Computed values

According to r2SCAN+rVV10, Sn2Se3 [R-3c] has an optical reflectivity R at 450 nm of 40 %, an optical reflectivity R at 550 nm of 40 %, an optical reflectivity R at 633 nm of 37 % and an optical reflectivity R at 650 nm of 37 %.

At the r2SCAN level, La2Pt4In3Si [P-4m2, #115] shows an optical reflectivity R at 450 nm of 43 %, an optical reflectivity R at 550 nm of 49 %, an optical reflectivity R at 633 nm of 55 % and an optical reflectivity R at 650 nm of 56 %.

At the r2SCAN level, Ca3NiC4 [C2/m, #12] shows an optical reflectivity R at 450 nm of 27 %, an optical reflectivity R at 550 nm of 27 %, an optical reflectivity R at 633 nm of 24 % and an optical reflectivity R at 650 nm of 26 %.

According to r2SCAN, La4Ge5Si2 [P2/m, #10] has an optical reflectivity R at 450 nm of 47 %, an optical reflectivity R at 550 nm of 50 %, an optical reflectivity R at 633 nm of 55 % and an optical reflectivity R at 650 nm of 56 %.

At the r2SCAN level, Ir3InB [Pm-3m, #221] shows an optical reflectivity R at 450 nm of 50 %, an optical reflectivity R at 550 nm of 58 %, an optical reflectivity R at 633 nm of 49 % and an optical reflectivity R at 650 nm of 50 %.

At the r2SCAN+rVV10 level, BiScSe [P4/nmm, #129] shows an optical reflectivity R at 450 nm of 35 %, an optical reflectivity R at 550 nm of 44 %, an optical reflectivity R at 633 nm of 50 % and an optical reflectivity R at 650 nm of 53 %.

At the r2SCAN level, Sr5Ge2Si [I4/mcm] shows an optical reflectivity R at 450 nm of 51 %, an optical reflectivity R at 550 nm of 47 %, an optical reflectivity R at 633 nm of 40 % and an optical reflectivity R at 650 nm of 39 %.

At the r2SCAN level, Pd2RuSe2 [Ibam, #72] shows an optical reflectivity R at 450 nm of 54 %, an optical reflectivity R at 550 nm of 54 %, an optical reflectivity R at 633 nm of 53 % and an optical reflectivity R at 650 nm of 53 %.

At the r2SCAN level, Zr2Se3 [P-31c, #163] shows an optical reflectivity R at 450 nm of 29 %, an optical reflectivity R at 550 nm of 24 %, an optical reflectivity R at 633 nm of 26 % and an optical reflectivity R at 650 nm of 29 %.

At the r2SCAN level, ZrTa4Mo5 [P4/mmm, #123] shows an optical reflectivity R at 450 nm of 48 %, an optical reflectivity R at 550 nm of 51 %, an optical reflectivity R at 633 nm of 54 % and an optical reflectivity R at 650 nm of 56 %.

At the r2SCAN level, SrCu2Zn3 [Cmcm, #63] shows an optical reflectivity R at 450 nm of 53 %, an optical reflectivity R at 550 nm of 68 %, an optical reflectivity R at 633 nm of 74 % and an optical reflectivity R at 650 nm of 75 %.

According to r2SCAN, Ca2PdGe3 [Fmmm, #69] has an optical reflectivity R at 450 nm of 43 %, an optical reflectivity R at 550 nm of 44 %, an optical reflectivity R at 633 nm of 41 % and an optical reflectivity R at 650 nm of 41 %.

According to r2SCAN, TiTaFe4 [F-43m, #216] has an optical reflectivity R at 450 nm of 54 %, an optical reflectivity R at 550 nm of 60 %, an optical reflectivity R at 633 nm of 62 % and an optical reflectivity R at 650 nm of 63 %.

At the r2SCAN level, BaYPd10 [Pmmm, #47] shows an optical reflectivity R at 450 nm of 53 %, an optical reflectivity R at 550 nm of 59 %, an optical reflectivity R at 633 nm of 61 % and an optical reflectivity R at 650 nm of 61 %.

According to r2SCAN, Zr3GeCN [P-3m1] has an optical reflectivity R at 450 nm of 52 %, an optical reflectivity R at 550 nm of 57 %, an optical reflectivity R at 633 nm of 59 % and an optical reflectivity R at 650 nm of 59 %.

At the r2SCAN level, Pd6AlGe [P4/mmm, #123] shows an optical reflectivity R at 450 nm of 65 %, an optical reflectivity R at 550 nm of 67 %, an optical reflectivity R at 633 nm of 61 % and an optical reflectivity R at 650 nm of 61 %.

At the r2SCAN level, SnNbSe2 [P63/mmc, #194] shows an optical reflectivity R at 450 nm of 42 %, an optical reflectivity R at 550 nm of 39 %, an optical reflectivity R at 633 nm of 44 % and an optical reflectivity R at 650 nm of 45 %.

According to r2SCAN, HfPt2Ag [P4/mmm, #123] has an optical reflectivity R at 450 nm of 52 %, an optical reflectivity R at 550 nm of 54 %, an optical reflectivity R at 633 nm of 46 % and an optical reflectivity R at 650 nm of 45 %.

According to r2SCAN, Mg2PdAu8 [C2/m, #12] has an optical reflectivity R at 450 nm of 48 %, an optical reflectivity R at 550 nm of 64 %, an optical reflectivity R at 633 nm of 74 % and an optical reflectivity R at 650 nm of 76 %.

At the r2SCAN level, MgAu5As [P4/mmm, #123] shows an optical reflectivity R at 450 nm of 59 %, an optical reflectivity R at 550 nm of 69 %, an optical reflectivity R at 633 nm of 75 % and an optical reflectivity R at 650 nm of 77 %.

At the r2SCAN level, Ba2Pt6GaSb [C2/m] shows an optical reflectivity R at 450 nm of 53 %, an optical reflectivity R at 550 nm of 54 %, an optical reflectivity R at 633 nm of 52 % and an optical reflectivity R at 650 nm of 52 %.

According to r2SCAN, Hf2Pt4Zn3 [C2/m, #12] has an optical reflectivity R at 450 nm of 47 %, an optical reflectivity R at 550 nm of 53 %, an optical reflectivity R at 633 nm of 58 % and an optical reflectivity R at 650 nm of 57 %.

At the r2SCAN level, Y2MgS3 [I4/mmm] shows an optical reflectivity R at 450 nm of 30 %, an optical reflectivity R at 550 nm of 42 %, an optical reflectivity R at 633 nm of 48 % and an optical reflectivity R at 650 nm of 51 %.

At the r2SCAN level, Mg3Ni2Ir3B [P-62m, #189] shows an optical reflectivity R at 450 nm of 52 %, an optical reflectivity R at 550 nm of 54 %, an optical reflectivity R at 633 nm of 55 % and an optical reflectivity R at 650 nm of 54 %.